[a collision-limit estimate on ωB97M-V//PBE0-D3(BJ) with Lindemann falloff] gas-phase reaction Al(C2H5)2Cl → Al(C2H5)Cl + C2H5 (remark: not checked against measurements): log10 of an upper bound on the rate constant in s⁻¹ (300 °C, in 100 Pa of N2) = -9.7